At the r2SCAN+rVV10, harmonic level, CsAg$_{2}$VSeS$_{3}$ (No. 40) shows a r2SCAN frequency of the lowest optical mode at Γ (negative values denote imaginary frequencies) of 22 cm⁻¹, a max. phonon frequency at q = 0 (r2SCAN, without NAC) of 430 cm⁻¹, a minimum r2SCAN phonon frequency at cell-doubling zone-boundary points (negative if imaginary) of -13 cm⁻¹, a largest-magnitude imaginary frequency in the r2SCAN phonon spectrum (shown as negative, 0 if none) of -13 cm⁻¹ and an upper limit of the r2SCAN phonon spectrum of 444 cm⁻¹.
At the r2SCAN, harmonic level, Ba$_{2}$Pt$_{2}$ZnIn (No. 115) shows a r2SCAN frequency of the lowest optical mode at Γ (negative values denote imaginary frequencies) of 54 cm⁻¹, a max. phonon frequency at q = 0 (r2SCAN, without NAC) of 157 cm⁻¹, a minimum r2SCAN phonon frequency at cell-doubling zone-boundary points (negative if imaginary) of 23 cm⁻¹, a largest-magnitude imaginary frequency in the r2SCAN phonon spectrum (shown as negative, 0 if none) of 0 cm⁻¹, an upper limit of the r2SCAN phonon spectrum of 160 cm⁻¹ and a r²SCAN mean phonon frequency of 89 cm⁻¹.
At the r2SCAN+rVV10, harmonic level, Pb$_{8}$Tb$_{18}$I$_{18}$Cl (No. 164) (element: Cl) shows a r2SCAN frequency of the lowest optical mode at Γ (negative values denote imaginary frequencies) of 36 cm⁻¹, a max. phonon frequency at q = 0 (r2SCAN, without NAC) of 149 cm⁻¹, a minimum r2SCAN phonon frequency at cell-doubling zone-boundary points (negative if imaginary) of 11 cm⁻¹, a largest-magnitude imaginary frequency in the r2SCAN phonon spectrum (shown as negative, 0 if none) of 0 cm⁻¹, an upper limit of the r2SCAN phonon spectrum of 150 cm⁻¹ and a r²SCAN mean phonon frequency of 90 cm⁻¹.
According to r2SCAN, harmonic, TaAsO$_{5}$ (No. 5) has a r2SCAN frequency of the lowest optical mode at Γ (negative values denote imaginary frequencies) of 94 cm⁻¹, a max. phonon frequency at q = 0 (r2SCAN, without NAC) of 1020 cm⁻¹, a minimum r2SCAN phonon frequency at cell-doubling zone-boundary points (negative if imaginary) of 31 cm⁻¹, a largest-magnitude imaginary frequency in the r2SCAN phonon spectrum (shown as negative, 0 if none) of 0 cm⁻¹, an upper limit of the r2SCAN phonon spectrum of 1038 cm⁻¹ and a r²SCAN mean phonon frequency of 407 cm⁻¹.
At the r2SCAN, harmonic level, La2AgPO2 (P63/mmc) shows a r2SCAN frequency of the lowest optical mode at Γ (negative values denote imaginary frequencies) of 57 cm⁻¹, a max. phonon frequency at q = 0 (r2SCAN, without NAC) of 544 cm⁻¹, a minimum r2SCAN phonon frequency at cell-doubling zone-boundary points (negative if imaginary) of 31 cm⁻¹, a largest-magnitude imaginary frequency in the r2SCAN phonon spectrum (shown as negative, 0 if none) of 0 cm⁻¹, an upper limit of the r2SCAN phonon spectrum of 544 cm⁻¹ and a r²SCAN mean phonon frequency of 207 cm⁻¹.
According to r2SCAN, harmonic, Li$_{12}$Mg$_{3}$Hf$_{2}$Zr$_{7}$N$_{18}$ (No. 12) has a r2SCAN frequency of the lowest optical mode at Γ (negative values denote imaginary frequencies) of 67 cm⁻¹, a max. phonon frequency at q = 0 (r2SCAN, without NAC) of 706 cm⁻¹, a minimum r2SCAN phonon frequency at cell-doubling zone-boundary points (negative if imaginary) of 43 cm⁻¹, a largest-magnitude imaginary frequency in the r2SCAN phonon spectrum (shown as negative, 0 if none) of 0 cm⁻¹, an upper limit of the r2SCAN phonon spectrum of 706 cm⁻¹ and a r²SCAN mean phonon frequency of 403 cm⁻¹.
At the r2SCAN, harmonic level, ordered Na$_{1.5}$Li$_{0.5}$Mo$_{3}$Se$_{4}$ (No. 2) shows a r2SCAN frequency of the lowest optical mode at Γ (negative values denote imaginary frequencies) of 61 cm⁻¹, a max. phonon frequency at q = 0 (r2SCAN, without NAC) of 403 cm⁻¹, a minimum r2SCAN phonon frequency at cell-doubling zone-boundary points (negative if imaginary) of 32 cm⁻¹, a largest-magnitude imaginary frequency in the r2SCAN phonon spectrum (shown as negative, 0 if none) of 0 cm⁻¹, an upper limit of the r2SCAN phonon spectrum of 412 cm⁻¹ and a r²SCAN mean phonon frequency of 187 cm⁻¹.
At the r2SCAN, harmonic level, Sc$_{2}$Fe$_{3}$Co (No. 166) shows a r2SCAN frequency of the lowest optical mode at Γ (negative values denote imaginary frequencies) of 179 cm⁻¹, a max. phonon frequency at q = 0 (r2SCAN, without NAC) of 324 cm⁻¹, a minimum r2SCAN phonon frequency at cell-doubling zone-boundary points (negative if imaginary) of 125 cm⁻¹, a largest-magnitude imaginary frequency in the r2SCAN phonon spectrum (shown as negative, 0 if none) of 0 cm⁻¹, an upper limit of the r2SCAN phonon spectrum of 324 cm⁻¹ and a r²SCAN mean phonon frequency of 210 cm⁻¹.
According to r2SCAN, harmonic, Ca$_{5}$Pd$_{7}$O$_{12}$ (No. 51) has a r2SCAN frequency of the lowest optical mode at Γ (negative values denote imaginary frequencies) of 61 cm⁻¹, a max. phonon frequency at q = 0 (r2SCAN, without NAC) of 584 cm⁻¹, a minimum r2SCAN phonon frequency at cell-doubling zone-boundary points (negative if imaginary) of 35 cm⁻¹, a largest-magnitude imaginary frequency in the r2SCAN phonon spectrum (shown as negative, 0 if none) of 0 cm⁻¹, an upper limit of the r2SCAN phonon spectrum of 584 cm⁻¹ and a r²SCAN mean phonon frequency of 313 cm⁻¹.
According to r2SCAN, harmonic, Ni3N (Cmmm) has a r2SCAN frequency of the lowest optical mode at Γ (negative values denote imaginary frequencies) of 101 cm⁻¹, a max. phonon frequency at q = 0 (r2SCAN, without NAC) of 638 cm⁻¹, a minimum r2SCAN phonon frequency at cell-doubling zone-boundary points (negative if imaginary) of -84 cm⁻¹, a largest-magnitude imaginary frequency in the r2SCAN phonon spectrum (shown as negative, 0 if none) of -84 cm⁻¹ and an upper limit of the r2SCAN phonon spectrum of 702 cm⁻¹.
At the r2SCAN, harmonic level, Li$_{2}$ScHfN$_{3}$ (No. 11) shows a r2SCAN frequency of the lowest optical mode at Γ (negative values denote imaginary frequencies) of 93 cm⁻¹, a max. phonon frequency at q = 0 (r2SCAN, without NAC) of 681 cm⁻¹, a minimum r2SCAN phonon frequency at cell-doubling zone-boundary points (negative if imaginary) of 65 cm⁻¹, a largest-magnitude imaginary frequency in the r2SCAN phonon spectrum (shown as negative, 0 if none) of 0 cm⁻¹, an upper limit of the r2SCAN phonon spectrum of 715 cm⁻¹ and a r²SCAN mean phonon frequency of 410 cm⁻¹.
At the r2SCAN+rVV10, harmonic level, Na3SbO (Cmc21) shows a r2SCAN frequency of the lowest optical mode at Γ (negative values denote imaginary frequencies) of -14 cm⁻¹, a max. phonon frequency at q = 0 (r2SCAN, without NAC) of 661 cm⁻¹, a minimum r2SCAN phonon frequency at cell-doubling zone-boundary points (negative if imaginary) of -15 cm⁻¹ and an upper limit of the r2SCAN phonon spectrum of 670 cm⁻¹.
At the r2SCAN, harmonic level, Dy$_{3}$NpO$_{8}$ (No. 139) shows a r2SCAN frequency of the lowest optical mode at Γ (negative values denote imaginary frequencies) of 81 cm⁻¹, a max. phonon frequency at q = 0 (r2SCAN, without NAC) of 656 cm⁻¹, a minimum r2SCAN phonon frequency at cell-doubling zone-boundary points (negative if imaginary) of 74 cm⁻¹, a largest-magnitude imaginary frequency in the r2SCAN phonon spectrum (shown as negative, 0 if none) of 0 cm⁻¹, an upper limit of the r2SCAN phonon spectrum of 656 cm⁻¹ and a r²SCAN mean phonon frequency of 326 cm⁻¹.
According to r2SCAN, harmonic, Hf$_{2}$N$_{2}$Te (No. 131) has a r2SCAN frequency of the lowest optical mode at Γ (negative values denote imaginary frequencies) of 19 cm⁻¹, a max. phonon frequency at q = 0 (r2SCAN, without NAC) of 706 cm⁻¹, a minimum r2SCAN phonon frequency at cell-doubling zone-boundary points (negative if imaginary) of -21 cm⁻¹, a largest-magnitude imaginary frequency in the r2SCAN phonon spectrum (shown as negative, 0 if none) of -21 cm⁻¹ and an upper limit of the r2SCAN phonon spectrum of 809 cm⁻¹.
At the r2SCAN, harmonic level, Ca$_{3}$Cu$_{12}$MgO$_{16}$ (No. 202) (element: Mg) shows a r2SCAN frequency of the lowest optical mode at Γ (negative values denote imaginary frequencies) of 124 cm⁻¹, a max. phonon frequency at q = 0 (r2SCAN, without NAC) of 565 cm⁻¹, a minimum r2SCAN phonon frequency at cell-doubling zone-boundary points (negative if imaginary) of 59 cm⁻¹, a largest-magnitude imaginary frequency in the r2SCAN phonon spectrum (shown as negative, 0 if none) of 0 cm⁻¹, an upper limit of the r2SCAN phonon spectrum of 580 cm⁻¹ and a r²SCAN mean phonon frequency of 320 cm⁻¹.
According to r2SCAN, harmonic, Ca2Al2Ge2Te (P3m1) has a r2SCAN frequency of the lowest optical mode at Γ (negative values denote imaginary frequencies) of 71 cm⁻¹, a max. phonon frequency at q = 0 (r2SCAN, without NAC) of 309 cm⁻¹, a minimum r2SCAN phonon frequency at cell-doubling zone-boundary points (negative if imaginary) of 35 cm⁻¹, a largest-magnitude imaginary frequency in the r2SCAN phonon spectrum (shown as negative, 0 if none) of 0 cm⁻¹, an upper limit of the r2SCAN phonon spectrum of 336 cm⁻¹ and a r²SCAN mean phonon frequency of 177 cm⁻¹.
According to r2SCAN, harmonic, Ba$_{2}$PtGaO$_{2}$ (No. 129) has a r2SCAN frequency of the lowest optical mode at Γ (negative values denote imaginary frequencies) of 36 cm⁻¹, a max. phonon frequency at q = 0 (r2SCAN, without NAC) of 503 cm⁻¹, a minimum r2SCAN phonon frequency at cell-doubling zone-boundary points (negative if imaginary) of 21 cm⁻¹, a largest-magnitude imaginary frequency in the r2SCAN phonon spectrum (shown as negative, 0 if none) of 0 cm⁻¹, an upper limit of the r2SCAN phonon spectrum of 503 cm⁻¹ and a r²SCAN mean phonon frequency of 165 cm⁻¹.
According to r2SCAN, harmonic, spinel-type dilithium molybdate has a r2SCAN frequency of the lowest optical mode at Γ (negative values denote imaginary frequencies) of 128 cm⁻¹, a max. phonon frequency at q = 0 (r2SCAN, without NAC) of 910 cm⁻¹, a minimum r2SCAN phonon frequency at cell-doubling zone-boundary points (negative if imaginary) of 75 cm⁻¹, a largest-magnitude imaginary frequency in the r2SCAN phonon spectrum (shown as negative, 0 if none) of 0 cm⁻¹, an upper limit of the r2SCAN phonon spectrum of 926 cm⁻¹ and a r²SCAN mean phonon frequency of 381 cm⁻¹.
According to r2SCAN, harmonic, silver sulphide (Ag$_{2}$S) (No. 19) has a r2SCAN frequency of the lowest optical mode at Γ (negative values denote imaginary frequencies) of 25 cm⁻¹, a max. phonon frequency at q = 0 (r2SCAN, without NAC) of 272 cm⁻¹, a minimum r2SCAN phonon frequency at cell-doubling zone-boundary points (negative if imaginary) of 18 cm⁻¹, a largest-magnitude imaginary frequency in the r2SCAN phonon spectrum (shown as negative, 0 if none) of 0 cm⁻¹, an upper limit of the r2SCAN phonon spectrum of 276 cm⁻¹ and a r²SCAN mean phonon frequency of 123 cm⁻¹.
According to r2SCAN, harmonic, La$_{3}$Al (No. 221) has a r2SCAN frequency of the lowest optical mode at Γ (negative values denote imaginary frequencies) of 34 cm⁻¹, a max. phonon frequency at q = 0 (r2SCAN, without NAC) of 148 cm⁻¹, a minimum r2SCAN phonon frequency at cell-doubling zone-boundary points (negative if imaginary) of 19 cm⁻¹, a largest-magnitude imaginary frequency in the r2SCAN phonon spectrum (shown as negative, 0 if none) of 0 cm⁻¹, an upper limit of the r2SCAN phonon spectrum of 186 cm⁻¹ and a r²SCAN mean phonon frequency of 86 cm⁻¹.
According to r2SCAN, harmonic, Y$_{2}$SiO$_{4}$Te (No. 57) has a r2SCAN frequency of the lowest optical mode at Γ (negative values denote imaginary frequencies) of 49 cm⁻¹, a max. phonon frequency at q = 0 (r2SCAN, without NAC) of 949 cm⁻¹, a minimum r2SCAN phonon frequency at cell-doubling zone-boundary points (negative if imaginary) of 42 cm⁻¹, a largest-magnitude imaginary frequency in the r2SCAN phonon spectrum (shown as negative, 0 if none) of 0 cm⁻¹, an upper limit of the r2SCAN phonon spectrum of 980 cm⁻¹ and a r²SCAN mean phonon frequency of 360 cm⁻¹.
According to r2SCAN, harmonic, Ba$_{5}$Hf$_{12}$N$_{18}$ (No. 162) has a r2SCAN frequency of the lowest optical mode at Γ (negative values denote imaginary frequencies) of 41 cm⁻¹, a max. phonon frequency at q = 0 (r2SCAN, without NAC) of 613 cm⁻¹, a minimum r2SCAN phonon frequency at cell-doubling zone-boundary points (negative if imaginary) of 21 cm⁻¹, a largest-magnitude imaginary frequency in the r2SCAN phonon spectrum (shown as negative, 0 if none) of 0 cm⁻¹, an upper limit of the r2SCAN phonon spectrum of 644 cm⁻¹ and a r²SCAN mean phonon frequency of 313 cm⁻¹.
According to r2SCAN, harmonic, RuIr$_{3}$ (No. 194) has a r2SCAN frequency of the lowest optical mode at Γ (negative values denote imaginary frequencies) of 97 cm⁻¹, a max. phonon frequency at q = 0 (r2SCAN, without NAC) of 225 cm⁻¹, a minimum r2SCAN phonon frequency at cell-doubling zone-boundary points (negative if imaginary) of 77 cm⁻¹, a largest-magnitude imaginary frequency in the r2SCAN phonon spectrum (shown as negative, 0 if none) of 0 cm⁻¹, an upper limit of the r2SCAN phonon spectrum of 235 cm⁻¹ and a r²SCAN mean phonon frequency of 156 cm⁻¹.
According to r2SCAN, harmonic, NaB$_{3}$N (No. 164) has a r2SCAN frequency of the lowest optical mode at Γ (negative values denote imaginary frequencies) of 203 cm⁻¹, a max. phonon frequency at q = 0 (r2SCAN, without NAC) of 1190 cm⁻¹, a minimum r2SCAN phonon frequency at cell-doubling zone-boundary points (negative if imaginary) of 81 cm⁻¹, a largest-magnitude imaginary frequency in the r2SCAN phonon spectrum (shown as negative, 0 if none) of 0 cm⁻¹, an upper limit of the r2SCAN phonon spectrum of 1228 cm⁻¹ and a r²SCAN mean phonon frequency of 612 cm⁻¹.